Computed values

As substituting for N in Ba4N2F (R-3m) (1 in 8) was studied in vdW-DF3-opt2, where its density of states within about 0.4 eV of the Fermi energy equals 0.302 states/eV per atom.
Pb2SnS3 (Immm, #71) was studied in r2SCAN meta-GGA, where its average volume per atom equals 26.0 Å^3/atom.
Within HISS+SOC, scandium substituting for tantalum in TaSi2 (P3112, #151) (sublattice concentration 1/9) is found to have a density of states within about 0.4 eV of the Fermi energy of 0.209 states/eV per atom.
A neutral Se-on-Te antisite in a sheet of Hf3S2SeTe3 (36-atom cell) was studied in HSE06 hybrid DFT, where its calculated maximum gap around the Fermi energy equals 0.653 eV and its calculated HOMO-LUMO gap equals 0.653 eV.
Within r²SCAN+D3(BJ), a two-dimensional (2D) nanosheet of ScBiTe3 (R3m, #160) (number of layers: 1) (remark: doubtful) is found to have an E_vac − E_CBM of 4.59 eV.
YTi2Ru3(110) surface (P4/mmm, #123) (4.4 Å thick layer) was studied in r2SCAN meta-GGA, where its avg. NN distance rNN equals 2.520 Å, its vertical distance between the film's topmost and bottommost nuclei equals 2.703 Å and its minimum distance between any two atoms equals 2.416 Å.
Within HSE06 hybrid DFT, the (010) surface of MgPt2Si2 (C2/m) (10.3 Å film) is found to have an E_vac − EF of 4.28 eV.
VIr3In2 (P4/mmm, #123) was studied in rMS-RPBEl (remark: doubtful: it includes the strain energy of another functional's geometry), where its formation energy per atom equals -0.20 eV per atom.
Within MS-B86bl, antimony substituting for tin (next to 3 Si and 1 Sn) in ordered Sn0.3125Ge0.4375Si0.25 (P3m1, #156) (sublattice concentration 1/15) (remark: doubtful: it includes the strain energy of another functional's geometry) is found to have a substitution energy of 0.73 eV.
Sulfur substituting for boron in Zr2B (R-3m, #166) (sublattice concentration 1/8) was studied in BEEF-vdW, where its substitution energy equals 2.27 eV.
Within r2SCAN meta-GGA, La6SbBi5(010) surface (C2/m, #12) (6.9 Å thick layer) (remark: doubtful) is found to have a density of states within about 0.2 eV of the Fermi energy of 0.447 states/eV per atom.
Tantalum substituting for tin (3-fold site) in Sn3O4 (P21/c, #14) (sublattice concentration 1/12) was studied in MS-B86bl, where its total spin moment ms of the cell equals 1 μ_B.
Mn5Co (Cmmm, #65) was studied in DFT (PBEsol) (remark: doubtful), where its unit cell dimension a equals 3.488 Å, its unit-cell edge length b equals 10.59 Å, its lattice constant c equals 3.437 Å, its theoretical density equals 8.725 g/cc, its avg. NN distance rNN equals 2.433 Å and its minimum distance between any two atoms equals 2.425 Å.
Gallium substituting for vanadium in tetragonal ZnV2O4 (sublattice concentration 1/8) was studied in r2SCAN meta-GGA (remark: doubtful: the cells may be in different spin or electronic states, so their differences needn't come from the stated change), where its substitution energy equals 1.22 eV.
RhIn4 (P4/mmm) was studied in PET-MAD-S 1.6 (machine-learned potential), where its softest optical mode frequency at q = 0 (negative if unstable) equals 48.61 cm⁻¹.
Ca2In3 (Fdd2) was studied in MS-PBEl, where its density of states within about 0.2 eV of the Fermi energy equals 0.433 states/eV per atom.
Within DFT-LDA, Cu3Si(111) surface (Pm-3m, #221) (10.4 Å thick layer) is found to have a density of states within about 0.2 eV of the Fermi energy of 0.371 states/eV per atom.
Within SevenNet-0+D3(BJ) (machine-learned potential), Mo3Zn2N(001) surface (P4132, #213) (6.7 Å thick layer) is found to have an E_surf of 2.84 J/m^2.
Neutral interstitial oxygen in KNbO3 (Amm2, #38) (supercell of 30 atoms) was studied in HSE06 hybrid DFT, where its calculated maximum gap around the Fermi energy equals 3.273 eV and its calculated HOMO-LUMO gap equals 3.273 eV.
Sr2MgSn (Fm-3m, #225) was studied in PET-MAD-S 1.6 (machine-learned potential), where its formation energy per atom equals -0.45 eV per atom.
TaRh2Al(110) surface (P4/mmm, #123) (4.1 Å thick layer) was studied in PET-OMAD-S (machine-learned potential), where its E_surf equals 2.34 J/m^2.
ordered GaP0.2As0.8(100) surface (I-4m2, #119) (4.0 Å thick layer) was studied in HSE06 hybrid DFT, where its calculated energy gap equals 2.27 eV. As measured, GaP0.2As0.8 (alloy, F-43m) has a band gap of 1.67 eV (polycrystal, 1e+17 carriers per cm³, 300 K, direct, electroreflectance).
Within DFT (PBEsol), a neutral zinc vacancy (site 3 of 7) in Zn7S6Se (Cm, #8) (28-atom supercell, elemental reference states) is found to have a formation enthalpy of 3.95 eV.
Within HSE06 hybrid DFT, GaNbO4(010) surface (Pnc2, #30) (4.7 Å thick layer) is found to have an E_surf of 0.96 J/m^2.